formula	space group	system	functional	remark	result
Ni2CoSn	F-43m	-	GGA-PBEsol	-	volume 12.4 Å³/atom
Mg2SnHgSe4	C2/m	-	MS1	doubtful: it includes the strain energy of another functional's geometry	energy of formation -0.70 eV/atom
Nb2Co8NiGa	#156	-	PBEsol+DMFT	-	largest lasting moment of a d shell in the paramagnet 0.645 μB; largest instantaneous moment of a d shell 1.743 μB; mass enhancement of the quasiparticles 1.629
KYIn2Cl6	#146	+4.5% shear strain between [1-100] and [0001]	HSE06	-	mean distance to the nearest neighbour 2.783 Å; shortest distance from Cl to its first shell of neighbours 2.621 Å; longest distance from Cl to its first shell of neighbours 2.674 Å
B19 NbPt	-	+1.2% shear strain between [010] and [001]	OFR2	-	density of states within about 0.2 eV of the Fermi level 0.846 states/eV per atom; mean Fermi velocity 4.111 10⁵ m/s; energy relative to the unstrained cell 0.537 meV/atom; shear stress 0.887 GPa
VW3N5	Cm	on the lattice of Nb3VN5	GGA-PBEsol	-	density of states within about 0.2 eV of the Fermi level 0.552 states/eV per atom; spin polarisation near the Fermi level 12.48 %; largest spin moment on one atom 0.746 μB
YAuPd4	#216	-	r²SCAN	-	energy of formation -0.63 eV/atom
HfZr2Pt4Bi4	#121	on the lattice of HfZr2Pt4Sb4	HSE06	-	mean distance to the nearest neighbour 2.680 Å; mean distance from the Bi site to its first shell of neighbours 2.877 Å
Ba2FeTaO6	P4/mmm	-	GGA-PBEsol	not the ground state	energy of formation -2.69 eV/atom
LaRuAuGa2	#129	-	HSEsol	-	theoretical band gap 0.00 eV
Ca3Bi3As2PS3	#8	-	r²SCAN	-	mean electron mass 0.56 m_e
Mo2Co	#140	-0.75% uniaxial strain along [110]	r²SCAN	-	density of states within about 0.2 eV of the Fermi level 1.002 states/eV per atom; energy relative to the unstrained cell 0.646 meV/atom; uniaxial stress, positive in tension -2.075 GPa
LiScTe2	#51	-	r²SCAN	-	energy relative to the P-3m1 order 69.19 meV/atom
Nb4Al2CN	#162	-	GGA-PBEsol	-	volume 14.1 Å³/atom
Ca2CrO3I	#129	-	LDA+U	doubtful	hole mass (harmonic mean over directions) 2.825 m_e
C8H12Cl4N4O2V2	#2	at 0.5 GPa	PBEsol+SOC	-	net moment 0.06 μB/atom